Computed values

- non-crystalline InGaZnO4 formed by cooling at 3 kelvin per picosecond, Zn atom (bonded to 4 O; 3.41 Å from the defect) at interstitial H (charge -1; as H on metal; nearest metals Ga at 1.6 Å, Zn at 2.0 Å, Ga at 2.7 Å, Ga at 2.8 Å and Zn at 3.0 Å): r2SCAN meta-GGA (remark: not checked against measurements; a learned potential made the glass; usually not the lowest form at this charge; without the cell's charged background, about 0.2 eV higher per unit of positive charge; with the core hole its sign may differ) Zn 1s binding energy shift in the initial-state approximation, relative to the Zn mean in the pristine film 0.43 eV, ΔEB(Zn 1s, initial state) with respect to the same site in the defect-free cell -0.09 eV
- a-In–Ga–Zn–O with cation ratio In:Ga:Zn = 1:3:6, Zn atom (bonded to 4 O; 3.90 Å from the defect) at an O vacancy (charge +2; the missing O was bonded to 1 Ga and 3 Zn; nearest metals Ga at 2.1 Å, Zn at 2.4 Å, Zn at 2.4 Å, Zn at 2.6 Å and Zn at 2.9 Å): r2SCAN meta-GGA (remark: not checked against measurements; a learned potential made the glass; includes a lasting rearrangement of the glass; without the cell's charged background, about 0.2 eV higher per unit of positive charge; with the core hole its sign may differ) Zn 1s binding energy shift in the initial-state approximation, relative to the Zn mean in the pristine film -0.03 eV, ΔEB(Zn 1s, initial state) with respect to the same site in the defect-free cell -0.19 eV
- a-In–Ga–Zn–O with cation ratio In:Ga:Zn = 5:1:3, Zn atom (bonded to 5 O; to 4 O without the defect; 3.89 Å from the defect) at interstitial H (charge -1; as a hydroxyl; nearest metals Zn at 2.4 Å, Zn at 2.5 Å, In at 2.5 Å, In at 2.9 Å and In at 3.3 Å): r2SCAN meta-GGA (remark: not checked against measurements; a learned potential made the glass; it may ionize in a larger cell; metals trap two of the electrons, and in HSE06 such forms are almost never as stable as charge +1; includes a lasting rearrangement of the glass; without the cell's charged background, about 0.2 eV higher per unit of positive charge; with the core hole its sign may differ) Zn 1s binding energy shift in the initial-state approximation, relative to the Zn mean in the pristine film 0.06 eV, ΔEB(Zn 1s, initial state) with respect to the same site in the defect-free cell -0.17 eV
- a-In-Zn-O (cation ratio In:Zn = 1:1), Zn atom (bonded to 4 O; 3.24 Å from the defect) at an O vacancy (charge +2; the missing O was bonded to 2 In and 2 Zn; nearest metals Zn at 2.3 Å, In at 2.5 Å, In at 2.7 Å, Zn at 3.1 Å and Zn at 3.2 Å): r2SCAN meta-GGA (remark: not checked against measurements; a learned potential made the glass; without the cell's charged background, about 0.2 eV higher per unit of positive charge; with the core hole its sign may differ) Zn 1s binding energy shift in the initial-state approximation, relative to the Zn mean in the pristine film 0.03 eV, ΔEB(Zn 1s, initial state) with respect to the same site in the defect-free cell -0.08 eV
- a-In–Ga–Zn–O with cation ratio In:Ga:Zn = 1:2:1, Zn atom (bonded to 4 O; 3.31 Å from the defect) at an O vacancy (charge 0; the missing O was bonded to 1 In and 2 Ga; nearest metals Ga at 1.4 Å, In at 1.7 Å, Ga at 2.9 Å, Zn at 3.3 Å and Ga at 3.4 Å): r2SCAN meta-GGA (remark: not checked against measurements; a learned potential made the glass; with the core hole its sign may differ) Zn 1s binding energy shift in the initial-state approximation, relative to the Zn mean in the pristine film 0.07 eV, ΔEB(Zn 1s, initial state) with respect to the same site in the defect-free cell 0.12 eV
- a-In-Zn-O (cation ratio In:Zn = 1:3), Zn atom (bonded to 4 O; 3.95 Å from the defect) at interstitial H (charge +1; as a hydroxyl; nearest metals Zn at 2.4 Å, Zn at 2.5 Å, Zn at 2.6 Å, In at 2.7 Å and Zn at 2.8 Å): r2SCAN meta-GGA (remark: not checked against measurements; a learned potential made the glass; includes a lasting rearrangement of the glass; without the cell's charged background, about 0.2 eV higher per unit of positive charge; with the core hole its sign may differ) Zn 1s binding energy shift in the initial-state approximation, relative to the Zn mean in the pristine film -0.27 eV, ΔEB(Zn 1s, initial state) with respect to the same site in the defect-free cell 0.01 eV
- a-In–Ga–Zn–O with cation ratio In:Ga:Zn = 3:1:2, Zn atom (bonded to 4 O; 2.61 Å from the defect) at an O vacancy holding two H (charge +2; as one H on metal and a hydroxyl; the missing O was bonded to 2 In and 1 Ga; nearest metals Ga at 1.8 Å, In at 2.2 Å, In at 2.4 Å, Ga at 3.4 Å and Zn at 3.5 Å): r2SCAN meta-GGA (remark: not checked against measurements; a learned potential made the glass; without the cell's charged background, about 0.2 eV higher per unit of positive charge; with the core hole its sign may differ) Zn 1s binding energy shift in the initial-state approximation, relative to the Zn mean in the pristine film -0.09 eV, ΔEB(Zn 1s, initial state) with respect to the same site in the defect-free cell 0.24 eV
- a-In–Ga–Zn–O with cation ratio In:Ga:Zn = 1:1:4, Zn atom (neighbours O at 1.93, 1.93 and 2.03 Å; H at 1.66 Å; nearest metal Zn at 2.92 Å; 1.66 Å from the defect) at an O vacancy holding two H (charge 0; as two H on metals; the missing O was bonded to 4 Zn; nearest metals Zn at 1.9 Å, Zn at 2.0 Å, Zn at 2.1 Å, Zn at 2.1 Å and Zn at 3.7 Å): r2SCAN meta-GGA (remark: not checked against measurements; a learned potential made the glass; includes a lasting rearrangement of the glass; with the core hole its sign may differ) Zn 1s binding energy shift in the initial-state approximation, relative to the Zn mean in the pristine film 0.29 eV, ΔEB(Zn 1s, initial state) with respect to the same site in the defect-free cell 0.30 eV
- a-In–Ga–Zn–O with cation ratio In:Ga:Zn = 5:1:6, Zn atom (bonded to 4 O; 2.85 Å from the defect) at interstitial H (charge -1; as a hydroxyl; nearest metals Zn at 2.3 Å, Zn at 2.4 Å, Zn at 2.8 Å, Zn at 2.8 Å and In at 2.8 Å): r2SCAN meta-GGA (remark: not checked against measurements; a learned potential made the glass; it may ionize in a larger cell; metals trap two of the electrons, and in HSE06 such forms are almost never as stable as charge +1; includes a lasting rearrangement of the glass; without the cell's charged background, about 0.2 eV higher per unit of positive charge; with the core hole its sign may differ) Zn 1s binding energy shift in the initial-state approximation, relative to the Zn mean in the pristine film 0.19 eV, ΔEB(Zn 1s, initial state) with respect to the same site in the defect-free cell -0.01 eV
- a-In–Ga–Zn–O with cation ratio In:Ga:Zn = 1:1:2, Zn atom (bonded to 4 O; 3.69 Å from the defect) at interstitial H (charge -1; as a hydroxyl; nearest metals Zn at 2.3 Å, Zn at 2.4 Å, In at 2.5 Å, Zn at 2.8 Å and Zn at 3.1 Å): r2SCAN meta-GGA (remark: not checked against measurements; a learned potential made the glass; metals trap two of the electrons, and in HSE06 such forms are almost never as stable as charge +1; without the cell's charged background, about 0.2 eV higher per unit of positive charge; with the core hole its sign may differ) Zn 1s binding energy shift in the initial-state approximation, relative to the Zn mean in the pristine film -0.55 eV, ΔEB(Zn 1s, initial state) with respect to the same site in the defect-free cell -0.10 eV
- amorphous In-Ga-Zn oxide (In:Ga:Zn = 3:2:1), Zn atom (bonded to 4 O; 2.47 Å from the defect) at an O vacancy holding one H (charge +1; as H on metal; the missing O was bonded to 2 In, 1 Ga and 1 Zn; nearest metals Ga at 1.9 Å, Zn at 2.5 Å, In at 2.7 Å, In at 3.1 Å and In at 3.6 Å): r2SCAN meta-GGA (remark: not checked against measurements; a learned potential made the glass; without the cell's charged background, about 0.2 eV higher per unit of positive charge; with the core hole its sign may differ) Zn 1s binding energy shift in the initial-state approximation, relative to the Zn mean in the pristine film 0.81 eV, ΔEB(Zn 1s, initial state) with respect to the same site in the defect-free cell 0.56 eV
- amorphous Ga-Zn oxide (Ga:Zn = 1:2), Zn atom (bonded to 4 O; 2.95 Å from the defect) at interstitial H (charge -1; as a hydroxyl; nearest metals Ga at 2.3 Å, Zn at 2.4 Å, Ga at 2.7 Å, Ga at 2.8 Å and Zn at 2.9 Å): r2SCAN meta-GGA (remark: not checked against measurements; a learned potential made the glass; metals trap two of the electrons, and in HSE06 such forms are almost never as stable as charge +1; without the cell's charged background, about 0.2 eV higher per unit of positive charge; with the core hole its sign may differ) Zn 1s binding energy shift in the initial-state approximation, relative to the Zn mean in the pristine film -0.25 eV, ΔEB(Zn 1s, initial state) with respect to the same site in the defect-free cell -0.40 eV
- a-In-Zn-O (cation ratio In:Zn = 1:5), Zn atom (bonded to 4 O; 2.99 Å from the defect) at an O vacancy holding one H (charge -1; as H on metal; the missing O was bonded to 1 In and 3 Zn; nearest metals Zn at 1.8 Å, Zn at 2.2 Å, In at 2.3 Å, Zn at 2.5 Å and Zn at 3.1 Å): r2SCAN meta-GGA (remark: not checked against measurements; a learned potential made the glass; it may ionize in a larger cell; metals trap two of the electrons, and in HSE06 such forms are almost never as stable as charge +1; without the cell's charged background, about 0.2 eV higher per unit of positive charge; with the core hole its sign may differ) Zn 1s binding energy shift in the initial-state approximation, relative to the Zn mean in the pristine film 0.45 eV, ΔEB(Zn 1s, initial state) with respect to the same site in the defect-free cell -0.14 eV
- a-In–Ga–Zn–O with cation ratio In:Ga:Zn = 1:3:2, Zn atom (bonded to 4 O; 3.02 Å from the defect) at an O vacancy (charge +2; the missing O was bonded to 1 In, 1 Ga and 1 Zn; nearest metals In at 2.2 Å, Ga at 2.5 Å, Zn at 2.7 Å, Zn at 3.0 Å and Ga at 3.8 Å): r2SCAN meta-GGA (remark: not checked against measurements; a learned potential made the glass; includes a lasting rearrangement of the glass; without the cell's charged background, about 0.2 eV higher per unit of positive charge; with the core hole its sign may differ) Zn 1s binding energy shift in the initial-state approximation, relative to the Zn mean in the pristine film 0.47 eV, ΔEB(Zn 1s, initial state) with respect to the same site in the defect-free cell 0.18 eV
- amorphous In-Zn oxide (In:Zn = 1:2), Zn atom (bonded to 4 O; to 5 O without the defect; 2.25 Å from the defect) at an O vacancy (charge +2; the missing O was bonded to 2 In and 2 Zn; nearest metals In at 2.2 Å, Zn at 2.3 Å, Zn at 2.4 Å, In at 2.6 Å and Zn at 3.4 Å): r2SCAN meta-GGA (remark: not checked against measurements; a learned potential made the glass; includes a lasting rearrangement of the glass; without the cell's charged background, about 0.2 eV higher per unit of positive charge; with the core hole its sign may differ) Zn 1s binding energy shift in the initial-state approximation, relative to the Zn mean in the pristine film 0.13 eV, ΔEB(Zn 1s, initial state) with respect to the same site in the defect-free cell 0.83 eV